Calculated properties

[v2-sregTM] Ba2Sr2Ir2O9 (P-3m1): density of states within about 0.4 eV of the Fermi level = 0.365 states/eV per atom, spin polarisation near the Fermi level = -54.91 %, largest spin moment on one atom = 1.126 μB
[PET-MAD-S 1.6 (machine-learned potential)] W3S7O2 (Cmmm): shear modulus (Hill average) = 58.44 GPa, Young's modulus (Hill average) = 147.0 GPa, highest zone-centre vibration of the computed cell = 757.1 cm⁻¹, Poisson's ratio (Hill average) = 0.258, longitudinal speed of sound in a polycrystal = 6.233 km/s, transverse speed of sound in a polycrystal = 3.562 km/s
[HSE06 hybrid DFT] Ru2CoNiAl4(100) surface (I4/mmm), t_film = 8.3 Å: density of states within about 0.2 eV of the Fermi level = 0.394 states/eV per atom
[DFT (PBEsol)] Fe2Ge, thin film exposing the (10-10) face, t ≈ 11 Å, outermost Fe atoms replaced with Pt: density of states within about 0.2 eV of the Fermi level = 0.760 states/eV per atom, spin polarisation near the Fermi level = -57.81 %, largest spin moment on one atom = 2.483 μB
[TASK] VP (I41md): calculated band gap = 0.0 eV
[r2SCAN+SOC] Cd2GeAs4 (Pnma), sodium replacing cadmium (NaCd), substitution level 1/8 (remark: doubtful: it includes the strain energy of another functional's geometry): substitution energy = -0.1 eV
[WC] Sc3Pd4Ag (R-3m), Cu substituting for Pd (next to 3 Ag, 6 Pd and 5 Sc), 1 in 16 (remark: doubtful: it includes the strain energy of another functional's geometry): substitution energy = 1.2 eV
[r2SCAN meta-GGA] Fe3Al2(100) surface (Fdd2), t_film = 6.4 Å (remark: doubtful: it includes the strain energy of another functional's geometry): surface energy = 1.9 J/m2
[r2SCAN+D3(BJ)] CdRhF6 (R-3), neutral O interstitial, 32-atom cell, from the pure elements: defect formation energy = 1.8 eV
[DFT (PBEsol)] TaW2Mo (Imm2), (010) surface, 4.5 Å film: calculated band gap = 0.0 eV
[HSE06 hybrid DFT] Pt2Au, thin film exposing the (0001) face, ≈14-Å-thick layer, film plane {111} in the underlying cubic frame: calculated band gap = 0.0 eV
[DFT (PBEsol)] MgV2Se4 (C2/m): calculated band gap = 0.0 eV
[HSE06 hybrid DFT] Pd3Cu, (0001) film, about 9 Å thick, with Mn for the outermost Cu (remark: doubtful): density of states within about 0.2 eV of the Fermi level = 0.378 states/eV per atom
[HSE06 hybrid DFT] AlIn7P2Sb6 (Pm) (remark: doubtful: it includes the strain energy of another functional's geometry): energy of mixing from Al4PSb3 and In4PSb3 in the R3m structure = 18.58 meV/atom
[HSE06 hybrid DFT] Fe4Zn3 (I4/mmm), (001) surface, 10.0 Å film: net moment = 1.5 μB/atom
[TM] MgSc2Ir(110) surface (P4/mmm), t_film = 4.4 Å: density of states within about 0.2 eV of the Fermi level = 0.978 states/eV per atom
[HSE06 hybrid DFT] HfTi2SiO8(100) surface (Imm2), t_film = 9.6 Å: calculated band gap = 2.8 eV
[r2SCAN meta-GGA] K2NiCl5 (I4mm): shear modulus (Hill average) = 6.07 GPa, Young's modulus (Hill average) = 16.19 GPa, elastic constant C11 = 26.04 GPa, elastic constant C12 = 11.54 GPa, elastic constant C13 = 13.07 GPa, elastic constant C33 = 20.40 GPa
[rev-vdW-DF2] Ni2Si (Pmmn), (010) surface, 7.5 Å film: density of states within about 0.2 eV of the Fermi level = 0.643 states/eV per atom
[HSE06 hybrid DFT] Cs2GeBr6(111) surface (Fm-3m), t_film = 12.3 Å: electron affinity = 4.5 eV
[DFT-LDA] pyrite-type SiN2: calculated band gap = 5.3 eV
[SevenNet-l3i5 (machine-learned potential)] Ag2ClF2(001) surface (Fddd), t_film = 4.7 Å: surface energy = 0.1 J/m2
[r2SCAN+SOC] perovskite zinc metagermanate(100) surface (Pnma), t_film = 10.1 Å (remark: doubtful: it includes the strain energy of another functional's geometry): surface energy = 1.2 J/m2
[rev-vdW-DF2] La2ScZrAs4 (P2/m), neutral lanthanum vacancy defect (VLa) (site 1 of 2), simulation box of 32 atoms: density of states within about 0.4 eV of the Fermi level = 0.217 states/eV per atom
[MS0] D019 WIr3 (P63/mmc), Mn substituting for W, 25% Mn: density of states within about 0.4 eV of the Fermi level = 0.560 states/eV per atom, spin polarisation near the Fermi level = 30.66 %, net spin moment of the cell = 3.514 μB, largest spin moment on one atom = 3.572 μB
[r2SCAN meta-GGA] Sc10HfZrAg8 (I4/mmm): calculated band gap = 0.0 eV
[r2SCAN meta-GGA] RhCoNiAl3 (P4mm), Pt substituting for Rh, 1 in 4 (remark: doubtful: it includes the strain energy of another functional's geometry): substitution energy = 0.2 eV
[DFT (PBEsol)] La3NTeSe(010) surface (P21/m), t_film = 6.3 Å: surface energy = 0.9 J/m2
[DFT (PBEsol)] Sn2Si4C5Ge (P2), neutral tin self-interstitial (Sn_i), 48 atoms per supercell, pure elements as reference: defect formation energy = 5.5 eV
[DFT-LDA] Nb2Pt2S4TeSe3 (P1) (remark: doubtful: it includes the strain energy of another functional's geometry): energy of mixing from NbPtS2Se2 and NbPtS2Te2 in the Cm structure = -7.451 meV/atom
[r2SCAN meta-GGA] Ba10Sr5O14Br (C2): lattice constant a = 12.79 Å, lattice constant b = 11.69 Å, lattice constant c = 9.492 Å
[DFT (PBEsol)] Ni4MnFe3 (I4/mmm): energy of formation = 0.0 eV/atom